At the r2SCAN meta-GGA level, Ca3LaP3 (No. 198) shows an average self-force constant of Ca of 75 N/m, an average self-force constant of La of 114 N/m and an average self-force constant of P of 92 N/m. According to r2SCAN meta-GGA, Pb5Zr3Ti2O15 (Cm) (remark: signs depend on the cell's orientation) has an EO coefficient r33 of 13.3 pm/V, an EO coefficient r62 of -10.7 pm/V, an EO coefficient r51 of 10.7 pm/V, an EO coefficient r42 of 10.6 pm/V, an EO coefficient r21 of -7.32 pm/V and an EO coefficient r13 of 6.23 pm/V. According to r2SCAN+U, F6H8N2NaV (No. 12) (remark: has imaginary modes; without LO-TO splitting) has a maximum zone-center phonon frequency (no LO-TO splitting) of 3516 cm⁻¹. At the HSE06 + SOC level, p-type conduction in Cu2GaInTe4 (No. 121) shows a peak relaxation-time-normalized power factor at 900 K with S at least 100 μV K⁻¹ in absolute value of 31 ×10¹⁰ W/(m K² s). According to r2SCAN meta-GGA, CaPd3In2 (P63/mmc) has a calcium phonon band centre of 172 cm⁻¹, a palladium phonon band centre of 109 cm⁻¹ and an indium phonon band centre of 121 cm⁻¹. According to r2SCAN meta-GGA, Ba2IrO6Sc (No. 225) (absolute temperature 600 K) has a third-order anharmonic force in classically sampled thermal configurations as a percent of the harmonic force of 20, a percent of heat-carrying phonon scattering due to four-phonon processes of 12 and a coherences' conductivity κC as a percentage of total lattice thermal conductivity of 7. At the r2SCAN meta-GGA level, MgNa2O4Si (No. 7) shows a square root of the a-axis mean-square displacement of Na at 298 K of 0.122 angstrom, an rms displacement u_rms of Na along [010] at T = 298 K of 0.115 angstrom, a Na c-axis RMS displacement at 298 K of 0.111 angstrom, a square root of the a-axis mean-square displacement of Mg at 298 K of 0.085 angstrom, an rms displacement u_rms of Mg along [010] at T = 298 K of 0.083 angstrom and a Mg c-axis RMS displacement at 298 K of 0.083 angstrom. According to r2SCAN + SOC, p-type conduction in MgMoO4 (magnesium molybdate) (No. 141) has a maximum S²σ/τ at 300 K of 33 ×10¹⁰ W/(m K² s), a maximum S²σ/τ at 600 K of 51 ×10¹⁰ W/(m K² s) and a maximum S²σ/τ at 900 K of 57 ×10¹⁰ W/(m K² s). According to HSE06 + SOC, ZrS3 (Cmcm) has a σaa/τ at zero doping and T = 900 K of 5.9e-05 ×10¹⁸ per Ω m s, an undoped electrical conductivity over relaxation time along the b axis at 900 K of 9.8e-06 ×10¹⁸ per Ω m s and a ratio of c-axis electrical conductivity to relaxation time at 900 K without doping of 0.00023 ×10¹⁸ per Ω m s. According to r2SCAN + SOC, electrons in Cs4Mg3H10 (Cmce) has a peak relaxation-time-normalized power factor at 300 K with S at least 100 μV K⁻¹ in absolute value of 6.7 ×10¹⁰ W/(m K² s). At the r2SCAN + SOC level, p-type conduction in Ga2Ge2O7 (No. 14) shows a thermoelectric power (TEP) at 900 K with doping of 1e+18 per cubic centimetre of 868 μV K⁻¹, a thermoelectric power (TEP) at 900 K with doping of 1e+19 per cubic centimetre of 670 μV K⁻¹, a thermoelectric power (TEP) at 900 K with doping of 1e+20 per cubic centimetre of 471 μV K⁻¹ and a thermoelectric power (TEP) at 900 K with doping of 1e+21 per cubic centimetre of 272 μV K⁻¹. According to r2SCAN + SOC, holes in α-AlF3 (R-3c) (remark: The holes are so heavy that they may hop rather than move in bands, which the calculation assumes) has a thermoelectric power (TEP) at 600 K with doping of 1e+18 per cubic centimetre of 890 μV K⁻¹, a thermoelectric power (TEP) at 600 K with doping of 1e+19 per cubic centimetre of 692 μV K⁻¹, a thermoelectric power (TEP) at 600 K with doping of 1e+20 per cubic centimetre of 494 μV K⁻¹ and a thermoelectric power (TEP) at 600 K with doping of 1e+21 per cubic centimetre of 296 μV K⁻¹. At the HSE06 + SOC level, p-type conduction in Cu2HgSnTe4 (No. 121) shows a maximum S²σ/τ at 300 K of 4.9 ×10¹⁰ W/(m K² s), a maximum S²σ/τ at 600 K of 15 ×10¹⁰ W/(m K² s) and a maximum S²σ/τ at 900 K of 31 ×10¹⁰ W/(m K² s). At the r2SCAN meta-GGA level, Ca6GeSn2 (No. 189) (absolute temperature 300 K) shows a median phonon MFP for thermal transport of 17 nm, a median phonon group velocity (heat-carrying modes) of 2.5 km/s and a τ_median of heat-conducting phonons of 5.7 ps. According to r2SCAN+rVV10, C6H6Br3N (P21/m) has a cv at 298 K of 0.536 J/g·K. According to r2SCAN+rVV10, MgSnAsP (I212121) (at 300 K) has a median phonon MFP for thermal transport of 200 nm, a median phonon group velocity (heat-carrying modes) of 2.4 km/s and a τ_median of heat-conducting phonons of 83 ps.